First-principles data

We ran PBE0-D3(BJ)//ωB97X-D3(BJ) on the protolysis reaction TiCl<sub>4</sub>(g) + (CH<sub>3</sub>)<sub>3</sub>CNH<sub>2</sub>(g) → Ti((CH<sub>3</sub>)<sub>3</sub>CNH)Cl<sub>3</sub>(g) + HCl(g) (remark: the same calculation in ωB97M-V missed its lab check on activation energies) and found that its Δ‡H at 298 K (singlet PES, referenced to separated reactants) is 42.2 kJ mol⁻¹. When the gas-phase reaction AlH3(NEtMe2) + NH3 → AlH2(NH2)(NEtMe2) + H2 is calculated with PBE0-D3(BJ) (remark: not checked against measurements; the barrier from the reactants' complex may be much higher), the single-step enthalpy of the transition state relative to separated reactants at 298 K is 61.7 kJ mol⁻¹ and the entropy of activation at 298 K and 1 bar (elementary step, from separated reactants) is -152 J/(mol K). When the gas-phase reaction Ti(OiPr)4 + H2 → TiH(OiPr)3 + iPrOH is calculated with r²SCAN-D4//PBE0-D3(BJ) (remark: not checked against measurements; the saddle lies below the separated products), the single-step enthalpy of the transition state relative to separated reactants at 298 K is 133.8 kJ mol⁻¹. We ran ωB97M-V//PBE0-D3(BJ) on the gas-phase reaction ReO3(OiPr) → ReO3H + Me2CO (remark: not checked against measurements) and found that its single-step enthalpy barrier at 298 K is 209.9 kJ mol⁻¹, its G<sub>TS</sub> − G<sub>reactants</sub> at 298 K and 1 bar, single step is 214 kJ mol⁻¹, its G<sub>TS</sub> − G<sub>reactants</sub> at 500 K and 1 bar, single step is 216 kJ mol⁻¹ and its G<sub>TS</sub> − G<sub>reactants</sub> at 700 K and 1 bar, single step is 217 kJ mol⁻¹. We ran PBE0-D3(BJ)//ωB97X-D3(BJ) on the protolysis reaction IrF<sub>6</sub>(g) + (CH<sub>3</sub>)<sub>3</sub>CNH<sub>2</sub>(g) → Ir((CH<sub>3</sub>)<sub>3</sub>CNH)F<sub>5</sub>(g) + HF(g) (remark: the same calculation in ωB97M-V missed its lab check on activation energies; strong spin-orbit coupling is left out) and found that its 298 K activation enthalpy along the spin-quartet route from the free reactants is 54.9 kJ mol⁻¹. When the gas-phase reaction Rh(allyl)(chd) + NH3 → Rh(NH2)(chd) + propene (chd: 1,3-cyclohexadiene) is calculated with ωB97M-V//PBE0-D3(BJ) (remark: not checked against measurements; the barrier from the reactants' complex may be much higher), the single-step enthalpy of the transition state relative to separated reactants at 298 K is 86.5 kJ mol⁻¹, the Δ‡G (one step, 298 K, 1 bar, from separated reactants) is 130 kJ mol⁻¹, the Δ‡G (one step, 500 K, 1 bar, from separated reactants) is 161 kJ mol⁻¹ and the Δ‡G (one step, 700 K, 1 bar, from separated reactants) is 190 kJ mol⁻¹. We ran PBE0-D3(BJ) on the gas-phase reaction Si3H8 + NH3 → SiH(SiH3)2(NH2) + H2 (remark: not checked against measurements; the barrier from the reactants' complex may be much higher) and found that its single-step enthalpy of the transition state relative to separated reactants at 298 K is 137.5 kJ mol⁻¹ and its entropy of activation at 298 K and 1 bar (elementary step, from separated reactants) is -156 J/(mol K). When the gas-phase reaction Si(iPr)(OMe)3 → SiH(OMe)3 + propene is calculated with CCSD(T)//PBE0-D3(BJ) (remark: not checked against measurements), the single-step enthalpy barrier at 298 K is 349.9 kJ mol⁻¹. When the gas-phase reaction BiH3 + NH3 → BiH2(NH2) + H2 is calculated with ωB97M(2)//PBE0-D3(BJ) (remark: not checked against measurements; the barrier from the reactants' complex may be much higher), the single-step enthalpy of the transition state relative to separated reactants at 298 K is 179.2 kJ mol⁻¹. We ran ωB97M-V//PBE0-D3(BJ) on the gas-phase reaction Al(CH3CH(CH2)CH3)Cl2 → Al(CH3)Cl2 + CH3CHCH2 (remark: this method missed its lab check on main-group barriers) and found that its single-step activation enthalpy at 298 K is 148.2 kJ mol⁻¹. We ran ωB97M-V//ωB97X-D3(BJ) on SnCl<sub>2</sub> + SiH<sub>4</sub> → Sn(SiH<sub>3</sub>)Cl + HCl (silylation, gas phase) (remark: not checked against measurements) and found that its Δ‡H at 298 K (singlet PES, referenced to separated reactants) is 144.5 kJ mol⁻¹. We ran ωB97M-V//ωB97X-D3(BJ) on the homogeneous gas-phase protolytic reaction between TiF<sub>4</sub> and HI producing TiF<sub>3</sub>I and HF (remark: this method missed its lab check on activation energies) and found that its Δ‡H at 298 K (singlet PES, referenced to separated reactants) is 68.3 kJ mol⁻¹. When the gas-phase reaction GeCl3(OtBu) → GeCl3(OH) + Me2C=CH2 is calculated with CCSD(T)//PBE0-D3(BJ) (remark: not checked against measurements), the single-step enthalpy barrier at 298 K is 207.6 kJ mol⁻¹. We ran r²SCAN-D4//PBE0-D3(BJ) on the gas-phase reaction Zr(NMe2)3(NiPr2) → Zr(NHiPr)(NMe2)3 + propene (remark: not checked against measurements) and found that its single-step enthalpy barrier at 298 K is 264.9 kJ mol⁻¹. We ran CCSD(T)//PBE0-D3(BJ) on the gas-phase reaction ZrCp2(NMe2)2 → ZrCp2H(NMe2) + MeN=CH2 (remark: not checked against measurements) and found that its single-step enthalpy barrier at 298 K is 199.0 kJ mol⁻¹. We ran PBE0-D3(BJ) on the gas-phase reaction AsH2(NEt2) → AsH2(NHEt) + C2H4 (remark: not checked against measurements) and found that its single-step enthalpy barrier at 298 K is 259.8 kJ mol⁻¹ and its ΔS^‡ for one step at 298 K, 1 bar is -1 J/(mol K).